Simulation summary

- polar orthorhombic (Pca21) Hf0.25Zr0.75O2 with Ti on 6.25% of the cation sites, 0 GPa, Zr23Hf7Ti2O64 quasirandom supercell, single configuration, single domain, 1-axis on the long axis, 3-axis on the polarization vector as defined from cubic fluorite: r2SCAN+rVV10 (remark: not checked against measurements) piezoelectric tensor component d33 -2.9 pm/V, piezoelectric tensor component d31 -5.9 pm/V, piezoelectric tensor component d32 -3.2 pm/V, piezoelectric tensor component d15 -5.5 pm/V, piezoelectric tensor component d24 7.7 pm/V, clamped-film piezoelectric coefficient d33,f along c -5.28 pm/V
- polar orthorhombic (Pca21) HfO2 with Y on 6.25% of the cation sites and W on 3.12% of the cation sites, stress-free, one quasi-random Hf29Y2WO64 cell, single domain, axis 1 the long one and 3 along the polarization as counted from fluorite: r2SCAN+rVV10 (remark: not checked against measurements) piezoelectric tensor component d33 -2.2 pm/V, piezoelectric tensor component d31 -3.1 pm/V, piezoelectric tensor component d32 -1.9 pm/V, piezoelectric tensor component d15 -2.5 pm/V, piezoelectric tensor component d24 6.9 pm/V, clamped-film piezoelectric coefficient d33,f along c -3.73 pm/V
- wurtzite-structure GaN containing 4.17 at.% strontium and 4.17 at.% germanium relative to total cations, zero stress, single Ga44Sr2Ge2N48 SQS, monodomain state: LDA (remark: the same calculation in r2SCAN+rVV10 missed its lab check) piezoelectric tensor component d33 3.0 pm/V, piezoelectric tensor component d31 -1.6 pm/V, piezoelectric tensor component d15 -3.9 pm/V, clamped-film piezoelectric coefficient d33,f along c 2.15 pm/V
- Al- and H-doped o-HfO2 (Pca2₁), Al on 6.25% of cation sites and H on 3.12% of anion sites, 0 GPa, Hf30Al2O62H2 quasirandom supercell, single configuration, single domain, 1-axis on the long axis, 3-axis on the polarization vector as defined from cubic fluorite: PBEsol (remark: not checked against measurements) piezoelectric tensor component d33 -2.9 pm/V, piezoelectric tensor component d31 -3.3 pm/V, piezoelectric tensor component d32 -1.9 pm/V, piezoelectric tensor component d15 -4.1 pm/V, piezoelectric tensor component d24 7.3 pm/V, clamped-film piezoelectric coefficient d33,f along c -4.52 pm/V
- wurtzite GaN with Mg on 12.5% of the cation sites and Sn on 12.5% of the cation sites, stress-free, one quasi-random Ga36Mg6Sn6N48 cell, single domain: PBEsol (remark: the same calculation in r2SCAN+rVV10 missed its lab check) piezoelectric tensor component d33 4.5 pm/V, piezoelectric tensor component d31 -2.2 pm/V, piezoelectric tensor component d15 -4.1 pm/V, clamped-film piezoelectric coefficient d33,f along c 3.25 pm/V
- wurtzite-structure GaN containing 12.5 at.% calcium and 12.5 at.% germanium relative to total cations, zero stress, single Ga36Ca6Ge6N48 SQS, monodomain state: HSE06 (remark: the same calculation in r2SCAN+rVV10 missed its lab check) piezoelectric tensor component d33 3.8 pm/V, piezoelectric tensor component d31 -1.8 pm/V, piezoelectric tensor component d15 -3.6 pm/V, clamped-film piezoelectric coefficient d33,f along c 2.68 pm/V
- polar Pca2₁ HfO2 containing Ho on 6.25% of cation sites together with compensating O-site vacancies on 1.56% of O sites, 0 GPa, Hf30Ho2O63 quasirandom supercell, single configuration, single domain, 1-axis on the long axis, 3-axis on the polarization vector as defined from cubic fluorite: r2SCAN+rVV10 (remark: not checked against measurements) piezoelectric tensor component d33 -2.2 pm/V, piezoelectric tensor component d31 -2.0 pm/V, piezoelectric tensor component d32 -2.1 pm/V, piezoelectric tensor component d15 -2.2 pm/V, piezoelectric tensor component d24 6.6 pm/V, clamped-film piezoelectric coefficient d33,f along c -3.46 pm/V
- Sc- and H-doped o-Hf0.5Zr0.5O2 (Pca2₁), Sc on 3.12% of cation sites and H on 1.56% of anion sites, 0 GPa, Zr16Hf15ScO63H quasirandom supercell, single configuration, single domain, 1-axis on the long axis, 3-axis on the polarization vector as defined from cubic fluorite: HSE06 (remark: not checked against measurements) piezoelectric tensor component d33 -1.5 pm/V, piezoelectric tensor component d31 -3.8 pm/V, piezoelectric tensor component d32 -2.0 pm/V, piezoelectric tensor component d15 -3.6 pm/V, piezoelectric tensor component d24 6.0 pm/V, clamped-film piezoelectric coefficient d33,f along c -3.12 pm/V
- polar Pca2₁ Hf0.75Zr0.25O2 containing Mg on 6.25% of cation sites together with compensating O-site vacancies on 3.12% of O sites, 0 GPa, Hf23Zr7Mg2O62 quasirandom supercell, single configuration, single domain, 1-axis on the long axis, 3-axis on the polarization vector as defined from cubic fluorite: PBEsol (remark: not checked against measurements) piezoelectric tensor component d33 -1.1 pm/V, piezoelectric tensor component d31 -1.0 pm/V, piezoelectric tensor component d32 -2.1 pm/V, piezoelectric tensor component d15 -0.1 pm/V, piezoelectric tensor component d24 9.2 pm/V, clamped-film piezoelectric coefficient d33,f along c -2.13 pm/V
- polar Pca2₁ Hf0.25Zr0.75O2 containing Al on 6.25% of cation sites together with compensating O-site vacancies on 1.56% of O sites, 0 GPa, Zr23Hf7Al2O63 quasirandom supercell, single configuration, single domain, 1-axis on the long axis, 3-axis on the polarization vector as defined from cubic fluorite: PBEsol (remark: not checked against measurements; functionals disagree widely) piezoelectric tensor component d33 -2.6 pm/V, clamped-film piezoelectric coefficient d33,f along c -4.82 pm/V
- polar Pca2₁ phase of Hf0.5Zr0.5O2 with 3.12 cat.% Sr and 3.12 cat.% W, 0 GPa, Hf15Zr15SrWO64 quasirandom supercell, single configuration, single domain, 1-axis on the long axis, 3-axis on the polarization vector as defined from cubic fluorite: r2SCAN (remark: not checked against measurements) piezoelectric tensor component d33 -2.1 pm/V, piezoelectric tensor component d31 -7.8 pm/V, piezoelectric tensor component d32 -1.8 pm/V, piezoelectric tensor component d15 -5.3 pm/V, piezoelectric tensor component d24 7.8 pm/V, clamped-film piezoelectric coefficient d33,f along c -4.53 pm/V
- polar Pca2₁ Hf0.75Zr0.25O2 containing Y on 12.5% of cation sites together with compensating O-site vacancies on 3.12% of O sites, 0 GPa, Hf21Zr7Y4O62 quasirandom supercell, single configuration, single domain, 1-axis on the long axis, 3-axis on the polarization vector as defined from cubic fluorite: PBEsol (remark: not checked against measurements) piezoelectric tensor component d33 -1.1 pm/V, piezoelectric tensor component d31 2.8 pm/V, piezoelectric tensor component d32 -3.4 pm/V, piezoelectric tensor component d15 4.6 pm/V, piezoelectric tensor component d24 10.3 pm/V, clamped-film piezoelectric coefficient d33,f along c -1.44 pm/V
- polar Pca2₁ phase of Hf0.5Zr0.5O2 with 3.12 cat.% Y and 3.12 cat.% P, 0 GPa, Hf15Zr15YPO64 quasirandom supercell, single configuration, single domain, 1-axis on the long axis, 3-axis on the polarization vector as defined from cubic fluorite: HSE06 (remark: not checked against measurements) piezoelectric tensor component d33 -1.2 pm/V, piezoelectric tensor component d31 -5.2 pm/V, piezoelectric tensor component d32 -2.2 pm/V, piezoelectric tensor component d15 -3.7 pm/V, piezoelectric tensor component d24 6.5 pm/V, clamped-film piezoelectric coefficient d33,f along c -3.33 pm/V
- polar Pca2₁ ZrO2 containing Tm on 6.25% of cation sites together with compensating O-site vacancies on 1.56% of O sites, 0 GPa, Zr30Tm2O63 quasirandom supercell, single configuration, single domain, 1-axis on the long axis, 3-axis on the polarization vector as defined from cubic fluorite: LDA (remark: not checked against measurements) piezoelectric tensor component d33 -3.3 pm/V, piezoelectric tensor component d31 0.7 pm/V, piezoelectric tensor component d32 -3.3 pm/V, piezoelectric tensor component d15 -1.0 pm/V, piezoelectric tensor component d24 9.6 pm/V, clamped-film piezoelectric coefficient d33,f along c -4.26 pm/V
- polar Pca2₁ phase of Hf0.5Zr0.5O2 with 3.12 cat.% La and 3.12 cat.% P, 0 GPa, Hf15Zr15LaPO64 quasirandom supercell, single configuration, single domain, 1-axis on the long axis, 3-axis on the polarization vector as defined from cubic fluorite: LDA (remark: not checked against measurements) piezoelectric tensor component d33 -2.7 pm/V, piezoelectric tensor component d31 -1.6 pm/V, piezoelectric tensor component d32 -1.9 pm/V, piezoelectric tensor component d15 -0.7 pm/V, piezoelectric tensor component d24 9.3 pm/V, clamped-film piezoelectric coefficient d33,f along c -4.06 pm/V
- polar Pca2₁ phase of ZrO2 with 6.25 cat.% Y and 3.12 cat.% Mo, 0 GPa, Zr29Y2MoO64 quasirandom supercell, single configuration, single domain, 1-axis on the long axis, 3-axis on the polarization vector as defined from cubic fluorite: r2SCAN (remark: not checked against measurements) piezoelectric tensor component d33 -2.7 pm/V, piezoelectric tensor component d31 -8.4 pm/V, piezoelectric tensor component d32 -3.6 pm/V, piezoelectric tensor component d15 -5.7 pm/V, piezoelectric tensor component d24 8.4 pm/V, clamped-film piezoelectric coefficient d33,f along c -5.62 pm/V
- polar Pca2₁ phase of HfO2 with 3.12 cat.% Sr and 6.25 cat.% Nb, 0 GPa, Hf29Nb2SrO64 quasirandom supercell, single configuration, single domain, 1-axis on the long axis, 3-axis on the polarization vector as defined from cubic fluorite: r2SCAN+rVV10 (remark: not checked against measurements) piezoelectric tensor component d33 -2.1 pm/V, piezoelectric tensor component d31 -3.2 pm/V, piezoelectric tensor component d32 -1.9 pm/V, piezoelectric tensor component d15 -2.3 pm/V, piezoelectric tensor component d24 7.7 pm/V, clamped-film piezoelectric coefficient d33,f along c -3.69 pm/V
- polar orthorhombic (Pca21) Hf0.5Zr0.5O2 with Ca on 3.12% of the cation sites and Ta on 6.25% of the cation sites, stress-free, one quasi-random Zr15Hf14Ta2CaO64 cell, single domain, axis 1 the long one and 3 along the polarization as counted from fluorite: PBEsol (remark: not checked against measurements) piezoelectric tensor component d33 -2.1 pm/V, piezoelectric tensor component d31 -2.8 pm/V, piezoelectric tensor component d32 -2.4 pm/V, piezoelectric tensor component d15 -2.5 pm/V, piezoelectric tensor component d24 9.1 pm/V, clamped-film piezoelectric coefficient d33,f along c -3.78 pm/V
- polar orthorhombic (Pca21) ZrO2 with Y on 3.12% of the cation sites, Gd on 3.12% of the cation sites and compensating vacancies on 1.56% of the O sites, stress-free, one quasi-random Zr30YGdO63 cell, single domain, axis 1 the long one and 3 along the polarization as counted from fluorite: PBEsol (remark: not checked against measurements) piezoelectric tensor component d33 -2.6 pm/V, piezoelectric tensor component d31 -1.2 pm/V, piezoelectric tensor component d32 -3.4 pm/V, piezoelectric tensor component d15 -2.6 pm/V, piezoelectric tensor component d24 9.7 pm/V, clamped-film piezoelectric coefficient d33,f along c -4.13 pm/V